DFT results

According to r2SCAN, a (100) film of IrPTe (about 10 Å thick (on the ordered crystal's own axes), with S for the outermost Te) has a mean density of states in a window of roughly ±0.2 eV centred on E_F of 0.362 states/eV per atom.

According to r2SCAN, a (110)-oriented Nb₅Mo₄ surface (I4/mmm) (thickness t = 13.6 Å) has a mean density of states in a window of roughly ±0.2 eV centred on E_F of 0.812 states/eV per atom.